r2SCAN run on monoclinic NdThGeTaO8 [No. 5] finished: density = 8.02 g/cm³
r2SCAN run on rhombohedral Ce7O12 [No. 148] finished: density = 6.57 g/cm³, energy above competing phases = -22 meV/atom, cohesive energy = 7.01 eV/atom, states at Fermi level = 1.57 per eV per atom
r2SCAN+rVV10 run on trigonal Bi2S [No. 164] finished: density = 8.27 g/cm³, energy above competing phases = 49 meV/atom, cohesive energy = 2.93 eV/atom, states at Fermi level = 0.11 per eV per atom
r2SCAN+rVV10 run on trigonal NaBiO3 (sodium bismuthate(V)) [No. 163] finished: density = 6.50 g/cm³, energy above competing phases = 23 meV/atom, cohesive energy = 3.73 eV/atom [experiment: NaBiO3 (R-3): density = 6.5 g/cm³ (given as relative density)]